DFT results

- V8O15 (space group P-1, #2): r2SCAN+U nearest-neighbour bond length d(V–O) 1.70 Å
- Ca2AgFeO3Se (space group P4/nmm), (102) surface, ending in half a plane of O over Fe, half a plane of O and Ca: r2SCAN outward relaxation of surface O atoms relative to the slab center -0.09 Å
- rhombohedral BiI3 (space group R-3), Ni on Bi's site, in equilibrium with the phases into which the crystal would decompose: r2SCAN+rVV10 with HSE06 band edges E_form at the VBM (q = +1) 1.63 eV, E_form at the VBM (q = 0) 2.01 eV, E_form at the VBM (q = -1) 2.66 eV, E_form at the VBM (q = -2) 5.27 eV, E_form at the VBM (q = -3) 8.12 eV
- VTaO5 (space group P2_1/c, #14), vanadium vacancy, Wyck. 4e, frac. coords [0.15, 0.74, 0.56]: HSE06 (+3/+2) defect level above the top of the valence band 0.17 eV, (+3/+2) defect level below the bottom of the conduction band 3.43 eV, (0/-1) defect level above the top of the valence band 2.21 eV, (0/-1) defect level below the bottom of the conduction band 1.39 eV, (-1/-5) defect level above the top of the valence band 2.72 eV, (-1/-5) defect level below the bottom of the conduction band 0.88 eV
- beta-GeS2 (space group P21/c), interstitial H: r2SCAN+rVV10 with HSE06 band edges 0–0 transition energy for hole capture starting from charge state -1 1.99 eV, relaxation energy E_rel (hole capture, initial charge -1) 0.72 eV, emission peak energy for radiative hole capture in charge state -1 1.27 eV, photoluminescence linewidth at 300 K for recombination of a valence-band hole with the defect in charge state -1 0.48 eV
- SrCd2Sb2 (space group P-3m1), (0001) surface, ending in Cd over Sb: r2SCAN+rVV10 γ_surf 0.52 J/m^2
- B4 ZnO, complex of the zinc vacancy and a silver atom occupying a zinc lattice site: HSE06 (+1/0) defect level above the top of the valence band 0.20 eV, (+1/0) defect level below the bottom of the conduction band 2.33 eV, (0/-1) defect level above the top of the valence band 0.71 eV, (0/-1) defect level below the bottom of the conduction band 1.82 eV, (-1/-2) defect level above the top of the valence band 1.21 eV, (-1/-2) defect level below the bottom of the conduction band 1.32 eV
- Ge3SiO8 (space group P3221), Al on Si's site: DD-RSH-CAM (remark: further charges may be stable) zero-phonon line for electron capture in charge state 0 5.60 eV, Franck–Condon shift for electron capture at charge 0 1.66 eV, mean phonon energy of the q → q − 1 electron-capture transition with q = 0 71 meV, Huang–Rhys factor (lower bound) for electron capture in the 0 charge state 23.3, classical nonradiative multiphonon (NMP) barrier for electron capture in charge state 0 2.33 eV, luminescence peak if a centre of charge 0 captures an electron radiatively 3.93 eV
- α-Tb2S3, calcium atom occupying a terbium lattice site, 4c position, (x, y, z) = (0.19, 0.25, 0.5), growth chemical potentials minimizing the defect's E_form: r2SCAN with HSE06 band edges (remark: further charges may be stable) defect formation energy E^f for a mid-gap Fermi level 0.61 eV
- TlKO (space group C2/m, #12), (100) surface plane, top layer K, then Tl, from the bulk band edges: HSE06 E_vac − E_VBM 3.83 eV
- ZnPdEr (space group P-62m, #189), (10-10) surface plane, top layer a half layer of Zn, then ZnPdEr: r2SCAN work function 3.71 eV
- Mo3Mg2O8 (space group P6_3mc, #186), electron self-trapping: r2SCAN stabilisation energy of the self-trapped state 0.42 eV, Ec − Et 0.93 eV, lattice distortion energy 0.51 eV, hopping barrier 0.15 eV
- baddeleyite (ZrO2), complex of a nitrogen atom occupying an oxygen lattice site and a carbon atom occupying an oxygen lattice site: HSE06 (remark: C_O–N_O(+7) may not be converged; a level of C_O–N_O may be missing) (+7/+5) defect level above the top of the valence band 0.43 eV, (+7/+5) defect level below the bottom of the conduction band 4.77 eV
- Cu2Cd0.125Zn0.875GeS4 (space group Pmn2_1, #31), disordered solid solution: HSE06 calculated Eg^SOC 1.76 eV, calculated bandgap bowing coefficient b 0.01 eV
- SiC, Ga migration by the interstitial mechanism, 3C, charge +3: CCSD(T) embedded in RPA+ (remark: The region's orbitals weren't clearly set apart from the rest in both structures, so the two regions may not be alike; this method missed its lab check) barrier to long-range migration in 3D 2.71 eV
- Pt2KS3 (space group R-3m, #166), arsenic atom occupying a sulfur lattice site: r2SCAN with HSE06 band edges number of unpaired electrons in the +1 charge state 0.00, number of unpaired electrons in the 0 charge state 1, number of unpaired electrons in the -1 charge state 0.00
- Lu0.7In1.3Si2O7 (space group C2/m), random alloy: r2SCAN ΔHf -2.85 eV per atom
- Sn2Ba3 (space group P4_32_12, #96), indium atom occupying a tin lattice site: r2SCAN with HSE06 band edges number of unpaired electrons in the +1 charge state 2, number of unpaired electrons in the 0 charge state 1, number of unpaired electrons in the -1 charge state 0.00
- rock-salt EuS, (110) surface plane, top layer EuS, then EuS: r2SCAN+rVV10 γ_surf 1.16 J/m^2
- SrMg2N2 (space group P-3m1), (0001) surface, ending in Mg over N, from the bulk band edges: r2SCAN electron affinity (EA) 0.92 eV
- NbZnO3F (space group C2/m, #12), (20-1) surface plane, top layer F, then Zn and 2 O, from the bulk band edges: r2SCAN electron affinity (EA) 3.30 eV
- Ga2SrO4 (space group P2_1/c, #14), (010) surface plane, top layer O, then 2 O: r2SCAN outward relaxation of surface O atoms relative to the slab center -0.06 Å
- BaC2 (space group C2/c), (111) surface, ending in C over Ba, from the bulk band edges: r2SCAN electron affinity (EA) 2.52 eV
- GaxFe1−xP (x = 0.875) (space group F-43m, #216), disordered solid solution: r2SCAN (remark: HSE06's gap comes out narrower than the semilocal one, so one of them is wrong) V/N 20.2 A^3/atom
- Al2Ca3As4 (space group C2/c, #15), arsenic vacancy, 8f lattice site located at 0.15, 0.09, 0.94: r2SCAN with HSE06 band edges (remark: further charges may be stable) (+1/0) defect level above the top of the valence band 0.99 eV, (+1/0) defect level below the bottom of the conduction band 0.73 eV, (0/-1) defect level above the top of the valence band 1.27 eV, (0/-1) defect level below the bottom of the conduction band 0.46 eV, (-1/-2) defect level above the top of the valence band 1.59 eV, (-1/-2) defect level below the bottom of the conduction band 0.14 eV
- AgCuCdSiTe4 (space group I-4), In on Cd's site, in the growth that favours it most: r2SCAN+rVV10 with HSE06 band edges E_form at the VBM (q = +1) 0.11 eV, E_form at the VBM (q = 0) 1.11 eV, E_form at the VBM (q = -1) 2.22 eV
- CoMnGe (space group Pnma, #62), phosphorus dissolved at low concentration: r2SCAN (remark: it replaces Ge; with a chemical potential of 0.0 eV for the replaced atom) solution energy relative to the elemental solute -1.21 eV
- diamond-cubic Ge (space group Fd-3m), Al on Ge's site next to As on Ge's site: HSE06 binding energy of the complex (positive = bound) for Fermi level at the valence band maximum 0.60 eV, binding energy of the complex (positive = bound) for Fermi level in the middle of the gap 0.60 eV, binding energy of the complex (positive = bound) for Fermi level at the conduction band minimum 0.60 eV, binding energy of the complex (positive = bound) for neutral pair from neutral constituents 1.35 eV
- Sc4GeTe4 (space group C2/m, #12), neutral germanium vacancy, germanium-rich environment: r2SCAN+rVV10 formation energy E_f 2.73 eV
- CdAs2 (space group I4_122, #98), (211) surface plane, top layer a half layer of Cd, then As, from the bulk band edges: HSE06 electron affinity (EA) 4.04 eV
- M-YTaO4 (space group C2/c), Ta on Y's site: r2SCAN with HSE06 band edges 0–0 transition energy for hole capture starting from charge state +1 3.98 eV, relaxation energy E_rel (hole capture, initial charge +1) 0.94 eV, mean phonon energy ħω for hole capture at q = +1 73 meV, lower-bound Huang-Rhys factor for capture of a hole by the defect with charge +1 12.9, classical barrier ΔEb for non-radiative hole capture in the +1 charge state 2.46 eV, emission peak energy for radiative hole capture in charge state +1 3.04 eV
- ordered Hf0.5Zr0.5O2 (space group Pc, #7), complex of an yttrium atom occupying a zirconium lattice site and a tantalum atom occupying a hafnium lattice site, compositionally ordered alloy: HSE06 (remark: some electrons of Ta_Hf–Y_Zr(-3) may be the host's own) M_tot (q = -3) 1 Bohr magnetons